First-principles data

SnGeSi2O8 (P-1) by LDA -> hole mass (harmonic mean over directions) 1.345 m_e
InGa5P3Sb2As (No. 6) by MS2 -> hole mass (harmonic mean over directions) 0.139 m_e
Al6P2NAs3 (No. 157) by LDA -> hole mass (harmonic mean over directions) 0.323 m_e, highest zone-centre vibration of the computed cell 605.1 cm⁻¹, energy of mixing from Al2PAs and Al2NAs in the P3m1 structure -40.12 meV/atom
In3Se2S (No. 8), two-dimensional (2D) nanosheet, 1 monolayer by PBE+D3(BJ) (remark: doubtful) -> hole mass (harmonic mean over directions) 3.522 m_e
Sr3CaZn2W2O12 (No. 1) by LDA (remark: doubtful) -> hole mass (harmonic mean over directions) 0.825 m_e
In3AlGa2Se6, two-dimensional (2D) nanosheet by PBE -> hole mass (harmonic mean over directions) 2.621 m_e
Li2NbBiO6 (No. 148) by PBE -> hole mass (harmonic mean over directions) 2.127 m_e
LiCuHgI4 (No. 16) by SCAN -> hole mass (harmonic mean over directions) 0.837 m_e